| Crystal | Symmetry | System | Theory | Remark | Result |
|---|---|---|---|---|---|
| Ga2SbBi | P-4m2, no. 115 | neutral Bi-site vacancy, 32-atom simulation cell | r2SCAN | - | mean radial displacement of the defect's first coordination shell (positive outward) -0.581 Å; maximum atomic displacement in the host lattice 0.817 Å |
| Gd2AgZn | P4/mmm, no. 123 | (110) slab, 10.1-Å-thick slab | HSE06 | - | net magnetic moment μ 3.84 μB/atom |
| SrSnS2 | P21/m | (001) surface, 11.8 Å film | vdW-DF2 | - | calculated direct gap E_g,dir 0.831 eV |
| ZnRhF6 | R-3 | (10-10) surface, 5.8 Å film | r2SCAN | - | surface energy γ 0.40 J/m^2 |
| CrIrCo2 | Cmcm, no. 63 | - | PET-OMat-S (machine-learned potential) | - | lowest q = 0 optical phonon frequency ν_opt (minus sign if imaginary) 90.68 1/cm |
| Pt2Cu | - | slab model of the (001) surface, roughly 11 Å in thickness, outermost Pt sites occupied by Al | PBEsol | - | WF 4.61 eV |
| Hf5In3 | P6_3/mcm, no. 193 | neutral Hf-site vacancy (8-fold site), 32-atom simulation cell, In-rich chemical potentials | PBEsol | - | E_f 1.86 eV |
| Fe6Ga2B | P-62m, no. 189 | - | PBEsol | - | net magnetic moment μ 1.38 μB/atom |
| ScNiSn | P-62m | (10-10) surface, 6.2 Å film | PBEsol | - | WF 3.78 eV |
| FeIr2Ni | I-4m2 | (100) surface, 5.5 Å film | HSE06 | doubtful | WF 4.74 eV |
| FeWO4Cl | P4/nmm, no. 129 | 2D sheet, 1 monolayer | r2SCAN+rVV10 | not the ground state | ionization energy 8.40 eV |
| Pt3Zn2 | - | slab model of the (0001) surface, t_film ≈ 11 Å, surface ∥ parent {111}_cubic, outermost Pt → Ir | HSE06 | - | calculated band gap 0.00 eV |